First-principles data

We ran DFT-r2SCAN on CoMo₃B₃ (space group Cmcm, orthorhombic) and found that its average partial charge on molybdenum by Bader partitioning is 0.82 e, its average partial charge on cobalt by Bader partitioning is -0.26 e and its average partial charge on boron by Bader partitioning is -0.73 e.

When BiCuSe2 (space group Pnma) is calculated with r²SCAN+rVV10, the hole effective mass along a is 1.5 m_e, the hole effective mass along [010] is 1.7 m_e and the m*_h,∥c is 2.4 m_e.

When In₅Pd₄Rh (space group P4/mmm, tetragonal) is calculated with DFT-r2SCAN, the Rh 4d PDOS at E_F (states/eV/Rh atom) is 0.85, the Pd 4d PDOS at E_F (states/eV/Pd atom) is 0.21, the In 5s PDOS at E_F (states/eV/In atom) is 0.069 and the In 5p PDOS at E_F (states/eV/In atom) is 0.31.

When CeCsBr₄ (space group Cmcm, orthorhombic) is calculated with r²SCAN+U shifted to the HSE06 gap, the refractive index for 589 nm light polarised parallel to the a-axis is 1.63, the refractive index along the b axis at 589 nm is 1.64 and the refractive index n in the crystallographic c direction at λ = 589 nm is 1.65.

When Zn₃CaBa₂Ge₄ (space group P4̄m2, tetragonal) is calculated with DFT-r2SCAN, the CIELAB lightness is 74, the redness (a*) is 5, the b* is -4 and the C* is 6.

When In₆CuLa (space group P4/mmm, tetragonal) is calculated with DFT-r2SCAN, the 5d-projected electron count per La site in the occupied bands is 2.0, the barycentre of the filled part of the La 5d band referenced to the Fermi energy is -2.25 eV, the 4f-projected electron count per La site in the occupied bands is 0.2, the barycentre of the filled part of the La 4f band referenced to the Fermi energy is -1.03 eV, the 3d-projected electron count per Cu site in the occupied bands is 9.7 and the barycentre of the filled part of the Cu 3d band referenced to the Fermi energy is -3.49 eV.

When Hf3NbGa2 (space group Cmmm) is calculated with DFT-r2SCAN, the ΔH_f is -0.40 eV atom⁻¹.

We ran r²SCAN+rVV10 on CuCe₂BaSe₅ (space group I4/mcm, tetragonal) and found that its hull distance is 18 meV atom⁻¹, its cohesive energy per atom is 5.02 eV atom⁻¹ and its mass density is 6.43 g/cm3.

When Na₂VSO₄F₃ (space group P1̄, triclinic) is calculated with r²SCAN+U, the [011̄] hole mass is 39 m_e.

We ran DFT-r2SCAN on Ac2ReO5 (space group I4/m) and found that its n-type DOS effective mass is 10 m_e, its conduction-band effective DOS at 300 K is 8.5e+20 cm⁻³, its energy of the next conduction band above the lowest one is 0.42 eV, its m_h is 4.2 m_e, its DOS effective mass m*_DOS (holes) is 14 m_e and its N_V (300 K) is 1.3e+21 cm⁻³.

We ran r²SCAN+U on Sr7CaMnTi7O24 (space group R3m) and found that its V/N is 11.8 Å³ per atom.

When CaPdAl3 (space group P21/m) is calculated with DFT-r2SCAN, the absorption cross section per particle volume (C_abs/V) for a small sphere immersed in water, 400 to 700 nm is 19 μm²/μm³ and the absorption cross section per particle volume (C_abs/V) for a small sphere immersed in water, 700 to 1350 nm is 5.1 μm²/μm³.

When AgPt₂B (space group Cmcm, orthorhombic) is calculated with DFT-r2SCAN, the ΔH_f is -0.21 eV atom⁻¹.

We ran r²SCAN+rVV10 on Y₃LaTe₄ (space group Cmmm, orthorhombic) and found that its ΔH_f is -1.61 eV atom⁻¹.

When InZn₅Ca₆ (space group Cmmm, orthorhombic) is calculated with DFT-r2SCAN, the Ca 3d PDOS at E_F (states/eV/Ca atom) is 0.59, the Zn 3d PDOS at E_F (states/eV/Zn atom) is 0.006, the In 5s PDOS at E_F (states/eV/In atom) is 0.037 and the In 5p PDOS at E_F (states/eV/In atom) is 0.76.

We ran DFT-r2SCAN on RhFe₃ (space group P4/mmm, tetragonal) and found that its interband contribution to ε_2 at 0.5 eV is 49, its interband contribution to ε_2 at 0.75 eV is 51, its interband contribution to ε_2 at 1 eV is 34, its interband contribution to ε_2 at 1.25 eV is 30, its interband contribution to ε_2 at 1.5 eV is 25 and its interband contribution to ε_2 at 2 eV is 26.

When BaFe₂P₄O₁₄ (space group C2/c, monoclinic) is calculated with r²SCAN+U, the n-type DOS effective mass is 7.2 m_e, the conduction-band effective DOS at 300 K is 4.9e+20 cm⁻³, the CB1–CB2 separation within the CBM spin channel is 0.03 eV, the opposite-spin CB edge relative to the overall CB minimum is 0.22 eV, the m_h is 4.6 m_e and the DOS effective mass m*_DOS (holes) is 4.2 m_e.

We ran r²SCAN+U on Ni₃Mn₂NbP₆O₂₄ (space group P1, triclinic) and found that its mean Ni Bader volume is 8.5 Å^3, its mean Mn Bader volume is 9.5 Å^3, its mean Nb Bader volume is 9.0 Å^3, its mean P Bader volume is 2.9 Å^3 and its mean O Bader volume is 14.9 Å^3.

When NpAcLiO₅ (space group C2/c, monoclinic) is calculated with r²SCAN+U, the calculated min. direct gap is 2.58 eV and the calculated E_g (with SOC) is 2.13 eV.

When Chevrel-phase Mo₆LaS₈ is calculated with DFT-r2SCAN, the 5d-projected electron count per La site in the occupied bands is 1.7, the 4f-projected electron count per La site in the occupied bands is 0.2, the barycentre of the filled part of the La 4f band referenced to the Fermi energy is -2.26 eV, the 4d-projected electron count per Mo site in the occupied bands is 5.2, the barycentre of the filled part of the Mo 4d band referenced to the Fermi energy is -2.60 eV and the 3p-projected electron count per S site in the occupied bands is 4.5.

When kojonenite (SnPd₇Te₂) is calculated with DFT-r2SCAN, the worst-axis resistivity scaling figure of merit ρ_0 × λ is 25.6 ×10⁻¹⁶ Ω m².

When Zr6MnFe5 (space group Immm) is calculated with DFT-r2SCAN, the total magnetic moment per atom is 0.60 μB/atom.

When MgH₂Cl₂ (space group C2/m, monoclinic) is calculated with r²SCAN+rVV10 shifted to the HSE06 gap, the direct optical absorption onset E_onset at 1 μm⁻¹ is 7.65 eV, the calculated onset energy in excess of the band gap E_g is 0.00 eV, the direct optical absorption onset E_onset at 10 μm⁻¹ is 7.91 eV, the direct-transition absorption coefficient α(589 nm) is 0.00 per μm and the ideal solar cell efficiency for a 0.5 μm thick absorber with direct absorption only is 0.0 %.

When RhAuSr₂O₆ (space group C2/m, monoclinic) is calculated with DFT-r2SCAN, the 5d-projected electron count per Au site in the occupied bands is 8.7, the DOS-weighted average of E − E_VBM over occupied Au 5d states is -4.73 eV, the 4d-projected electron count per Rh site in the occupied bands is 6.7, the DOS-weighted average of E − E_VBM over occupied Rh 4d states is -4.18 eV, the 2p-projected electron count per O site in the occupied bands is 5.0 and the DOS-weighted average of E − E_VBM over occupied O 2p states is -3.07 eV.